a free-standing (11-20) film of 10 cation layers cut from wurtzite (P63mc) AlN, bare; PBEsol on r2SCAN+rVV10 geometries (remark: not checked against measurements); γ<sub>surf</sub> (mean of both faces): 2.44 J m⁻²; energy difference ΔE relative to the bulk P63mc wurtzite polymorph: 407.3 meV per cation; magnitude of the vacuum-level step across the film: 0.00 eV
3C-SiC (F-43m) with Al on 0.926% of the Si sites (4.5×10²⁰ cm⁻³), periodic array of neutral dopants, at the undoped r2SCAN lattice, no spin-orbit coupling; r2SCAN (remark: not checked against measurements); Fermi level position below the valence band maximum of the undoped host at the same hole concentration with a jellium background: 0.066 eV
SnF4(001), ligand transfer F* + SiHCl(CH3)2 → Cl* + SiHF(CH3)2, which hands Cl to a top Sn atom (originally bonded to 6 F), 1.65 nm² cell; transition-state theory on rev-vdW-DF2//r2SCAN+rVV10 (remark: r2SCAN+rVV10 missed its lab check on barriers; a higher saddle may lie on the way); log10 of the reaction rate per free site (s⁻¹) from the gas at 1 Torr and 150 °C: -2.9; log10 of the reaction rate per free site (s⁻¹) from the gas at 1 Torr and 250 °C: -2.4; log10 of the reaction rate per free site (s⁻¹) from the gas at 1 Torr and 350 °C: -2.0; log10 of the unimolecular rate constant in s⁻¹ at 150 °C, adsorbed state to transition state: 3.6; log10 of the unimolecular rate constant in s⁻¹ at 250 °C, adsorbed state to transition state: 5.3; log10 of the unimolecular rate constant in s⁻¹ at 350 °C, adsorbed state to transition state: 6.5
SiO2 on 4H-SiC(11-20), Si dangling bond (backed by three C) (charge -1; 0.6 Å into the 4H-SiC from the interface; nearest its centre are Si at 0.0 Å, C at 1.9 Å and C at 2.0 Å) in a stack; PBEsol on HSE06 geometries (remark: atoms' shifts narrowly missed their lab check; one small model of the interface); defect-induced initial-state Si 2p binding-energy shift averaged over 2 atoms 2.9 Å from the defect center: -0.55 eV; initial-state C 1s binding energy shift due to the defect, for a single atom 3.0 Å from the defect centre: -0.50 eV; initial-state Si 2p binding energy shift due to the defect, for a single atom 3.1 Å from the defect centre: -0.61 eV; defect-induced Si 2p BE shift without final-state effects (one atom 3.2 Å from the defect center, lower signed value of the 2 site types there): -0.63 eV; initial-state Si 2p BE shift due to the defect for the atom with the higher of 2 distinct values 3.2 Å from its center: -0.57 eV; defect-induced initial-state Si 2p binding-energy shift averaged over 2 atoms 3.3 Å from the defect center: -0.59 eV
hexagonal tantalum diboride; RPBE (remark: not checked against measurements); squared Drude plasma frequency (ħω_p)² along a: 78.0 eV²; cc component of the squared intraband plasma frequency, (ħω_p,cc)²: 83.2 eV²
amorphous Al2O3 with 7.2 OH per nm², reaction MoCl5 → MoCl4* + Cl* at a full inhibitor layer of acetic acid (bound by AcOH + OH* → C2H3O2* + H2O; 5.4 per nm²), 1.11 nm² cell, gas at 10 Pa; transition-state theory on HSE06-D3(BJ)//r2SCAN+rVV10 (remark: not checked against measurements; from a constrained structure, not a true saddle; one patch of a glass that a learned potential made; the reference layer relaxed to a lower form; the slab has a lower form; with estimated vibrations); log10 of the surface reaction rate constant relative to the adsorbed state, k in s⁻¹, T = 400 °C: -14.7
T-phase (P4mm) PbTiO<sub>3</sub> (001) layer between two grounded Pt (001) contacts, 17 cation planes thick, ending in TiO2, fcc Pt strained to fit the film, abrupt single-domain model, with Nb in place of all the outermost cations at its top interface, polarized away from the top interface, planes counted from the interface that the polarization points away from; r2SCAN+rVV10 (remark: not checked against measurements); average cation Bader charge in cation layer 13: 2.28 e; average cation Bader charge in cation layer 14: 1.42 e; average cation Bader charge in cation layer 15: 2.28 e; average cation Bader charge in cation layer 16: 1.43 e; average cation Bader charge in cation layer 17: 2.11 e
B4 zinc oxide, (Cu<sub>Zn</sub> + H<sub>i</sub>) complex, most favourable atomic arrangement for each defect charge; HSE06 (remark: not checked against measurements); lowest principal value of the force dipole tensor at defect charge q = 0 (positive when it dilates the crystal): 4.1 eV; intermediate eigenvalue of the elastic dipole tensor in charge state 0 (positive for lattice expansion): 6.7 eV; elastic dipole tensor, max. principal value (q = 0, > 0 for expansion): 7.9 eV
β-Si<sub>3</sub>N<sub>4</sub>(0001) surface terminated with 6.0 NH<sub>2</sub> and 6.0 NH per nm², band of the antisymmetric N-H stretch of weakly hydrogen-bonded NH2 bonded to Si (one mode per cell) at the reacting site after the step N-H* + SiMe3Cl → N-SiMe3* + HCl, cell covering 1.5 square nanometres; rev-vdW-DF2 (remark: not checked against measurements; the product may have lower forms); IR intensity per cell with the field normal to the surface: 13 km/mol
adsorbate-free Si(001)-(2×1), reaction C2H2(g) → C2H2* (addition to dangling bonds; one C atom bonds to each site) at neighbouring atoms of two dimers in one row (bare Ge and bare Ge), cell cross-section 2.36 nm² parallel to the surface; HSE06-D3(BJ)//r2SCAN+rVV10 (remark: not checked against measurements; a state with two lone dangling bonds may have a lower, spin-polarized form); product energy referenced to the separated reactants: -2.01 eV
GaN(10-10) surface bearing one NH<sub>2</sub> per topmost Ga and one H per topmost N plus adsorbed atomic oxygen, surface coverage 1.01 /nm²; rev-vdW-DF2//r2SCAN+rVV10 (remark: not checked against measurements; at best metastable, as a reacted form is lower in r2SCAN+rVV10); energy of adsorption, negative when adsorption is favorable: -3.20 eV; adsorption energy using one-half the total energy of free O<sub>2</sub> as the zero: -0.12 eV
conversion of the ring species cyclo[C(CH<sub>2</sub>CH<sub>3</sub>)CH<sub>2</sub>CH<sub>2</sub>CH<sub>2</sub>CHCH]* to cyclo[C(CH<sub>2</sub>CH<sub>3</sub>)CH<sub>2</sub>CH<sub>2</sub>CHCHCH]* with release of H* onto Mo(110); r2SCAN+rVV10//rev-vdW-DF2 (remark: the same calculation in rev-vdW-DF2 missed its lab check); energy barrier for the surface reaction from the adsorbed initial state: 0.28 eV
alpha-quartz silica, Au diffusing interstitially, path: the lowest for long-range travel along one line, charge -1; PBEsol (remark: a rival form or path lies close; not checked against measurements); migration volume (positive if pressure raises the barrier): -4.3 Å3; ∂E<sub>m</sub>/∂ε<sub>biax</sub> in the (001) plane, tensile strain positive: 28 meV/%; lower limit over orientations of the slope of hopping barrier versus tensile strain, uniaxial loading along [100]: -20 meV/%; highest change in migration barrier per unit tensile strain over all orientations, uniaxial stress along [100]: 28 meV/%
gas-phase reaction Al(CH3CH(CH2)CH3)2F → AlH(CH3CH(CH2)CH3)F + CH3C(CH2)CH3; transition-state theory on PBE0-D3(BJ) with Lindemann falloff (remark: the same calculation in ωB97M-V missed its lab check on main-group rates; the saddle lies below the separated products); log10 of the first-order rate constant in s⁻¹ at 300 °C under 100 Pa of N<sub>2</sub>: 2.5
near-interface Ga dangling bond backed by three N, HfO<sub>2</sub> on GaN(0001), 0.7 Å into the GaN from interface 1, the Ga face, (0001), of GaN against HfO2, total charge +1, reaction: Ga-H + H on an anion → bare Ga + H2; r2SCAN + harmonic transition-state theory (remark: one path at one site in one model; only H's modes are counted; no tunnelling; not checked against measurements); hydrogen-to-deuterium isotope effect on the forward reaction rate at 125 °C: 3.6; hydrogen-to-deuterium isotope effect on the forward reaction rate at 400 °C: 2.3; KIE (k<sub>H</sub>/k<sub>D</sub>) of the reverse reaction at 125 °C: 2.2; KIE (k<sub>H</sub>/k<sub>D</sub>) of the reverse reaction at 400 °C: 2.0
a Si dangling bond (backed by three C) near the interface of Al2O3 on 4H-SiC(0001), 0.9 Å into the 4H-SiC from interface 1, the Si face, (0001), of 4H-SiC against Al2O3, total charge 0, reaction: Si• + H2 → Si-H + H; r2SCAN (remark: one path at one site in one model; a doubtful saddle; no saddle lies above both ends; the H2 is bound to the site; the same calculation in HSE06 missed its lab check); forward reaction barrier: 0.23 eV
bare TiN(100), reaction Ru(EtCp)2 → C14H17Ru* + H* (by C-H scission, on the surface's metal atoms; Ru(EtCp)2 = bis(ethylcyclopentadienyl)ruthenium) at a full inhibitor layer of methanethiol (bound by MeSH → CH3S* + ½ H2; 6.2 per nm²), less one molecule per cell,, 1.78 nm² cell, gas at 10 Pa; transition-state theory on optB88-vdW//r2SCAN+rVV10 (remark: not checked against measurements; a higher saddle may lie on the way; assumes that the H is carried off; with estimated vibrations); log10 of the site-normalised net rate (s⁻¹) at 150 °C, parallel reactions not considered: -21.5; log10 of the site-normalised net rate (s⁻¹) at 250 °C, parallel reactions not considered: -17.6; log10 of the site-normalised net rate (s⁻¹) at 350 °C, parallel reactions not considered: -14.9
amorphous InGaZnO4 of low density (5.53 g/cm³), O atom (bonded to 1 In and 2 Ga; 3.46 Å from the defect) at an O vacancy (charge 0; the missing O was bonded to 2 In and 1 Ga; nearest metals In at 1.9 Å, In at 2.0 Å, Ga at 2.9 Å, Zn at 3.9 Å and Zn at 4.0 Å); r2SCAN (remark: such values missed their lab check; a learned potential made the glass); C_Q (e²qQ/h) of ¹⁷O: 4.17 MHz; quadrupolar asymmetry parameter η<sub>Q</sub>: 0.78
cubic Cu (copper) in Fm-3m, pair of substitutional In and Rh atoms on the Cu sublattice, 2.63 Å pair in a 108-site cell, parent sites 2.53 Å apart, 4 host atoms common to both first shells; RPBE on rescaled r2SCAN geometries (remark: the same calculation in r2SCAN missed its lab check on indium's pairs in Cu and Ag); binding energy of the complex (positive if association is favoured): 0.160 eV
lone lithium adatom on suspended monolayer 1H-MoTe<sub>2</sub> with one oxygen dopant replacing an Te atom of the upper face, at the top of the penetration barrier; r2SCAN+rVV10; energy required to deform the sheet: 1.61 eV
amorphous indium gallium zinc oxide with an atomic ratio of In:Ga:Zn = 1:3:2, Zn atom (bonded to 5 O; 3.26 Å from the defect) at an O vacancy holding one H (charge -1; as H on metal; the missing O was bonded to 1 In, 1 Ga and 1 Zn; nearest metals Zn at 1.5 Å, Ga at 1.6 Å, In at 2.4 Å, Ga at 3.1 Å and Zn at 3.3 Å); LAK on r2SCAN geometries (remark: such values missed their lab check; a learned potential made the glass; the structure isn't a minimum in HSE06; metals trap two of the electrons, and in HSE06 such forms are almost never as stable as charge +1); C_Q(⁶⁷Zn): 18.6 MHz
gas-phase dissociation ZrCl3(NHtBu)⁻ → ZrCl3 + NHtBu⁻; ωB97M-V//ωB97X-D3(BJ) (remark: not checked against measurements); reaction energy for dissociation at 0 K: 4.50 eV
one W atom on free-standing graphene with a six-atom hole (one ring) whose 6 rim atoms each carry one H; rev-vdW-DF2 on r2SCAN+rVV10 geometries (remark: the same calculation in r2SCAN+rVV10 missed its lab check); saddle-point energy for passing through, measured from the free-atom limit: -0.99 eV; energy at the top of the pass-through path measured from the adatom state on the pristine monolayer: -0.31 eV
unsupported 12-cation-layer Hf<sub>0.5</sub>Zr<sub>0.5</sub>O<sub>2</sub> (100) slab cleaved from the tetragonal P42/nmc phase, indices based on a 3.6 × 3.6 × 5.2 Å unit cell, layered Hf/Zr ordering, bare surfaces; r2SCAN+rVV10 (remark: not checked against measurements; it may have no barrier to the lower form; only metastable); separation of cation layers 1 and 2 (layer 1 at the face with the higher vacuum level): 1.486 Å; separation of cation layers 2 and 3 (layer 1 at the face with the higher vacuum level): 1.982 Å; separation of cation layers 3 and 4 (layer 1 at the face with the higher vacuum level): 1.711 Å; separation of cation layers 4 and 5 (layer 1 at the face with the higher vacuum level): 1.864 Å; separation of cation layers 5 and 6 (layer 1 at the face with the higher vacuum level): 1.709 Å; separation of cation layers 6 and 7 (layer 1 at the face with the higher vacuum level): 1.918 Å